DFT results

r2SCAN+rVV10 run on HgInGaSnP4 (I-4) finished: V/N = 23.8 Å³/atom